Simulation summary

* the aqueous cleavage of the Si-N bond of SiF3-N(SiH3)2 (a cluster model of silicon nitride) by OH⁻, no further explicit waters, etchant at 1 mol/L, associative path: ωB97M-V/SMD//B3LYP-D4 (remark: this method missed its lab check; with so few waters the separated reactants lie too high, so the etchant seems too reactive) free energy of the pre-reaction complex with respect to the isolated reactants at 25 °C 15.6 kJ mol⁻¹, Gibbs energy of the addition intermediate at 25 °C measured from the isolated reactants -136.5 kJ mol⁻¹, G<sub>rel</sub> of transition state 2 (H transfer and Si–N bond rupture, 25 °C, zero at the isolated reactants) -36.4 kJ mol⁻¹, free energy of the product complex with respect to the isolated reactants at 25 °C -110.9 kJ mol⁻¹
* ordered AlSb<sub>0.125</sub>As<sub>0.875</sub> (F-43m), S dopant on an As site, ordered-alloy host, Wyckoff position 24g, coordinated by 4 Al atoms (mean bond length 2.47 Å): r2SCAN with HSE06 band edges (remark: this method missed its lab check) highest stable defect charge state 1 e, minimum stable charge state 0.00 e
* alpha-quartz SiO<sub>2</sub>(10-10) carrying 7.6 vicinal silanols per square nanometre, band of the O-H stretch of hydrogen-bonded OH bonded to Hf and Si (the lower in wavenumber of 2 such; one mode per cell) at the reacting site after the step O-H* + HfCl4 → O-HfCl3* + HCl, slab model with a cell area of 1.3 nm²: r2SCAN+rVV10 (remark: the product may have lower forms) average length of the stretching bonds 0.985 Å, axial component of the bond's Cartesian interatomic force constant 39.1 eV/Å², H···O H-bond distance 1.82 Å
* non-crystalline In-Zn oxide of metal composition In:Zn = 1:2, In atom (with a share of the trapped electrons; neighbours O at 2.11, 2.15, 2.26 and 2.31 Å; nearest metal In at 2.86 Å; 4.88 Å from the defect) at interstitial H (charge -1; as a hydroxyl; nearest metals Zn at 2.2 Å, Zn at 2.2 Å, Zn at 2.6 Å, In at 2.7 Å and In at 2.9 Å): HSE06 ΔSCF on r2SCAN geometries (remark: not checked against measurements; a learned potential made the glass; it may ionize in a larger cell; metals trap two of the electrons, and in HSE06 such forms are almost never as stable as charge +1; without the cell's charged background, about 0.2 eV higher per unit of positive charge) XPS chemical shift ΔE<sub>b</sub> of the In 3d level relative to its mean in the defect-free film -0.69 eV